Simulation summary

compound & system & theory & remark & smallest bonded N–H distance [angstrom] & maximum N–H bond length [angstrom] & bond length d(N-Al) [angstrom] & H···N distance of the donated hydrogen bond [angstrom] & H···O distance of the donated hydrogen bond [angstrom] \\
\hline
AlN(10-10), with one NH2 on each top Al and one H on each top N & surface N atom (bonded to 3 H and Al; donating an H bond to N, donating an H bond to O; 0.1 Å above the adsorbate-free surface's top heavy atom) beside reacted acetylacetone (enol) (split into C5H7O2 (with no bond to the surface) and H (on N)), coverage 1.08 per nm² & r²SCAN+rVV10 & other products may be lower & 1.02 & 1.04 & 1.92 & 1.94 & 1.82 \\